Computed values

r2SCAN gives Ta2WN3 (Amm2) a density of states N(E) averaged over approximately E_F ± 0.2 eV of 0.350 states/eV per atom, a Drude ħω_p (rms average over x, y and z) of 4.269 eV and a directionally averaged resistivity–mean free path product of 13.03 10⁻¹⁶ Ω m².